Calculated properties

When TaSiC2(11-20) surface [#160] (9.6 Å thick film) is calculated with DFT-PBEsol, the density of states within about 0.2 eV of the Fermi level is 0.253 states/eV per atom.
We ran DFT-r2SCAN on LaIrP(110) surface [#109] (7.3 Å thick film) and found that its work function is 3.3 eV.
We ran DFT-PBEsol on PtPd2NiGe4 [#6] and found that its density of states within about 0.4 eV of the Fermi level is 0.294 states/eV per atom.
We ran HSEsol on the neutral point defect v_{N} (next to 4 Al and 2 Sc) in ScAl3N4 [#221] (32-atom simulation cell) (remark: doubtful) and found that its net spin moment of the cell is 0.000 μB and its largest spin moment on one atom is 0.000 μB.
We ran DFT-PBE on the point defect Bi_{Se} in CdI2-type platinum(IV) selenide (on 1 of 18 sublattice sites) (remark: doubtful: the average over energy may be far from the value at the Fermi level itself, and can even change the other way) and found that its density of states within about 0.4 eV of the Fermi level is 0.272 states/eV per atom.
We ran DFT-PBE on the neutral point defect v_{Fe} in FeTi [#221] (32-atom simulation cell) and found that its density of states within about 0.4 eV of the Fermi level is 0.407 states/eV per atom.
When K2BrI [P4/mmm] is calculated with DFT-PBE, the lattice constant a is 4.188 Å and the lattice constant c is 8.372 Å.
When InAlO3(11-20) surface [#160] (6.6 Å thick film) is calculated with MACE-MPA-0 (machine-learned potential), the surface energy is 1.1 J/m².
When PtPdCu2 [#12] is calculated with DFT-PBE, the density of states within about 0.2 eV of the Fermi level is 0.480 states/eV per atom, the mean Fermi velocity is 5.967 10⁵ m/s, the shear modulus (Hill average) is 64.83 GPa, the Young's modulus (Hill average) is 172.9 GPa, the Poisson's ratio (Hill average) is 0.333 and the longitudinal speed of sound in a polycrystal is 4.510 km/s.
We ran DFT-PBE on In2AlAsSb2(11-20) surface [#156] (8.8 Å thick film) and found that its electron affinity is 3.7 eV.
We ran PET-OMat-S (machine-learned potential) on Sc substituting for La in KLaHf2O6 [I-42m] (1 in 4) and found that its substitution energy is 1.1 eV.
In experiments on Fe (δ, Im-3m), the mean surface energy is 2.08 J/m² (polycrystal). When bcc elemental iron(001) surface (7.1 Å thick film) is calculated with EAM (force field), the surface energy is 1.8 J/m².
We ran DFT-PBEsol on CoCuGaAs(010) surface [#31] (5.8 Å thick film) and found that its density of states within about 0.2 eV of the Fermi level is 0.767 states/eV per atom.
We ran PET-OMAD-S+D3(BJ) (machine-learned potential) on Zn2PBr [#160] and found that its elastic constant C44 is 8.70 GPa and its Poisson's ratio (Hill average) is 0.321.
When the (010) surface of Pt2NiCd [C2/m] (5.5 Å film) is calculated with PET-OMat-S (machine-learned potential), the surface energy is 1.5 J/m².
We ran DFT-PBE on PdAu4 [#12] and found that its calculated band gap is 0.0 eV.
When a slab model of the (111) surface of Ni3Fe (ca. 8 Å thick, outermost nickel exchanged for platinum) is calculated with DFT-PBE, the work function is 5.4 eV.
When Mg2Zn3O5 [#8] is calculated with DFT-PBEsol, the lattice constant a is 10.67 Å, the lattice constant b is 3.238 Å, the lattice constant c is 7.896 Å, the density is 4.550 g/cm³, the mean distance to the nearest neighbour is 1.969 Å and the β of the conventional cell is 119.7 °.
When NbWCr2N2 [#99] is calculated with MACE-MPA-0 (machine-learned potential), the shear modulus (Hill average) is 96.58 GPa, the Young's modulus (Hill average) is 256.2 GPa, the elastic constant C11 is 439.8 GPa, the elastic constant C12 is 239.4 GPa, the elastic constant C13 is 154.1 GPa and the elastic constant C33 is 309.1 GPa.
When the (010) surface of GeSe2O6 [P21/c] (7.0 Å film) is calculated with DFT-r2SCAN, the surface energy is 0.8 J/m².
When a slab model of the (001) surface of molybdenum digermanide (ca. 12 Å thick, outermost germanium exchanged for aluminum) is calculated with DFT-r2SCAN, the work function is 3.5 eV.
When TaNb2N3(11-20) surface [#187] (8.8 Å thick film) is calculated with PET-OMat-S (machine-learned potential), the surface energy is 2.7 J/m².
When In2GaP2Sb [#156] is calculated with PET-MAD-S 1.6 (machine-learned potential) (remark: without LO-TO splitting), the highest zone-center phonon is 326 cm⁻¹.
We ran PET-OMat-S+D3(BJ) (machine-learned potential) on CdZn2TeSe2 [#156] and found that its elastic constant C44 is 17.46 GPa, its highest zone-centre vibration of the computed cell is 223.9 cm⁻¹ and its energy of mixing from CdZn2Se3 and CdZn2Te3 in the P3m1 structure is 11.54 meV/atom.